Computed values

Crystal & System & Theory & Remark & Result \\
\hline
clean RuAl(110) & surface Al atom (bonded to 6 Ru and 3 Al, and to O of the adsorbate; level with the adsorbate-free surface's top heavy atom; one of 2 alike) beside intact adsorbed acetone, coverage 1.00 per nm² & RPBE ΔSCF on r²SCAN+rVV10 geometries & its lab check passed, but had no case like this; its calibration, in a metal, may not carry over & Al 2p3/2 binding energy (referenced to the Fermi level, calibrated to one measured line) 72.33 eV \\
silanol-terminated SiO2 (α-cristobalite, (101) face) with 4.9 single ≡Si–OH sites per nm² & Al atom (in C3H9Al; bonded to 3 C, and to O of the surface) of the adsorbed product of the step O-SiMe3* + Al2Me6 → O-Al2Me5* + SiMe4 (earlier: SiMe3(NMe2) binds at O-H and loses NMe2 as HNMe2), coverage 0.61 per nm² & HSE06 ΔSCF on r²SCAN+rVV10 geometries & its lab check passed, but had no case like this; its calibration, in a metal, may not carry over; the product may have lower forms & BE(Al 2p3/2) relative to E_vac of the surface prior to adsorption (single-line experimental calibration) 78.78 eV \\
amorphous Al2O3 with 7.2 F per nm² & surface Al atom (bonded to F and 4 O, and to C of the adsorbate; 1.8 Å below the adsorbate-free surface's top heavy atom) beside intact adsorbed CO, coverage 0.90 per nm² & HSE06 ΔSCF on r²SCAN+rVV10 geometries & its lab check passed, but had no case like this; one small patch, and a learned potential made the glass; the surface is metastable, as it has a lower form; its calibration, in a metal, may not carry over & BE(Al 2p3/2) relative to E_vac of the surface prior to adsorption (single-line experimental calibration) 82.00 eV \\
clean NiAl(110) & surface Al atom (bonded to 6 Ni and 4 Al, and to C of the adsorbate; level with the adsorbate-free surface's top heavy atom) beside reacted GaEt3 (split into C4H10Ga (on Al and Ni) and C2H5 (on Al and Ni)), coverage 1.08 per nm² & RPBE ΔSCF on r²SCAN+rVV10 geometries & its lab check passed, but had no case like this; its calibration, in a metal, may not carry over; other products may be lower & Al 2p3/2 binding energy (referenced to the Fermi level, calibrated to one measured line) 72.53 eV \\
bare Al(111) & surface Al atom (bonded to 8 Al, and to O of the adsorbate; 0.1 Å above the adsorbate-free surface's top heavy atom; one of 2 alike) beside reacted MoO2Cl2 (split into ClMo (on Al), 2 × O (on Al) and Cl (on Al)), coverage 0.91 per nm² & RPBE ΔSCF on r²SCAN+rVV10 geometries & its lab check passed, but had no case like this; other products may be lower & Al 2p3/2 binding energy (referenced to the Fermi level, calibrated to one measured line) 73.20 eV; Al 2p3/2 relative binding energy (substrate line set to zero) 0.55 eV \\
adsorbate-free Si(100) with buckled Si-Si dimers in a p(2×2) arrangement & Al atom (bonded to 3 C, and to Si of the surface) of intact adsorbed AlEt3, coverage 0.85 per nm² & PBEsol ΔSCF on r²SCAN+rVV10 geometries & its lab check passed, but had no case like this; its calibration, in a metal, may not carry over; at best metastable, as a reacted form is lower & BE(Al 2p3/2) relative to E_vac of the surface prior to adsorption (single-line experimental calibration) 76.56 eV \\
bare AlN(10-10) & surface Al atom (bonded to 3 N, and to Cl of the adsorbate; level with the adsorbate-free surface's top heavy atom; Al-N 1.85 to 1.91 Å, Al-adsorbate Cl 2.34 Å; one of 2 alike) beside reacted AlCl3 (split into AlCl2 (on Al and N) and Cl (on Al)), coverage 1.08 per nm² & PBEsol ΔSCF on r²SCAN+rVV10 geometries & its lab check passed, but had no case like this; its calibration, in a metal, may not carry over; other products may be lower & BE(Al 2p3/2) relative to E_vac of the surface prior to adsorption (single-line experimental calibration) 78.64 eV \\
pristine surface of amorphous InGaZnO4 & Al atom (in C4H10Al; bonded to 2 C, and to 2 O of the surface) of reacted AlEt3 (split into C4H10Al (on O) and C2H5 (on Ga)), coverage 0.86 per nm² & r²SCAN ΔSCF on r²SCAN+rVV10 geometries & its lab check passed, but had no case like this; one small patch, and a learned potential made the glass; its calibration, in a metal, may not carry over; other products may be lower & BE(Al 2p3/2) relative to E_vac of the surface prior to adsorption (single-line experimental calibration) 78.17 eV \\